When InN$_{2}$Sc (No. 12) is calculated with DFT-PBEsol, the calculated band-gap energy is 1.44 eV.

When CaCdGeP$_{2}$ (No. 186) (+2% uniaxial strain along [11-20]) is calculated with DFT-PBEsol, the unit-cell parameter a is 3.941 Å, the unit cell dimension c is 16.62 Å, the density is 4.197 g/cm3, the average nearest-neighbor distance is 2.566 Å, the minimum distance from Cd to its nearest neighbors is 2.510 Å and the distance from cadmium to the furthest atom in its first coordination sphere is 2.648 Å.

When Fe$_{8}$TbV$_{4}$ (No. 139) is calculated with DFT-PBE, the volume per atom is 13.0 Å³/atom.

We ran MACE-MPA-0 (machine-learned potential) on C$_{7}$Ta$_{6}$W (No. 12) and found that its frequency of the lowest Γ-point optical mode (negative values denote imaginary frequencies) is 42.18 cm^-1.

We ran DFT-PBEsol on CHfNZr (No. 123) and found that its unit-cell parameter a is 3.239 Å, its unit cell dimension c is 4.580 Å, its density is 10.22 g/cm3 and its average nearest-neighbor distance is 2.290 Å.

We ran DFT-PBEsol on Ca$_{2}$Cd$_{2}$O$_{3}$S (No. 123) and found that its unit-cell parameter a is 3.629 Å, its unit cell dimension c is 9.466 Å, its density is 5.128 g/cm3 and its average nearest-neighbor distance is 2.310 Å.

When Al$_{4}$NP$_{3}$ (No. 38) is calculated with r²SCAN+rVV10 (remark: doubtful: so small a gap may close between the k-points), the calculated band-gap energy is 0.04 eV.

When O$_{4}$TaY (No. 65) is calculated with DFT-PBE (remark: doubtful), the electron effective mass is 0.90 m0.

When Au$_{3}$Co$_{3}$Sn$_{2}$ (No. 166) is calculated with DFT (LDA), the total magnetic moment per atom is 0.39 μ_B/atom.

We ran DFT (r2SCAN) on Ir$_{2}$Pb$_{2}$Tl (No. 164) (-1.2% uniaxial strain along [0001]) and found that its D(E$_{F}$) is 0.316 states/eV per atom.

When HfO$_{4}$Zr (No. 7) is calculated with DFT (r2SCAN) (remark: doubtful: it includes the strain energy of another functional's geometry), the enthalpy of formation is -3.84 eV per atom.

When LaAu2Si2 (I4/mmm) is calculated with DFT (r2SCAN), the unit-cell parameter a is 4.370 Å, the unit cell dimension c is 10.24 Å, the density is 9.999 g/cm3, the average nearest-neighbor distance is 2.640 Å, the minimum distance from Au to its nearest neighbors is 2.584 Å and the distance from gold to the furthest atom in its first coordination sphere is 2.584 Å. As measured, LaAu2Si2 (I4/mmm) has a = 4.337, c = 10.18 Å (ThCr2Si2 type, X-ray powder diffraction).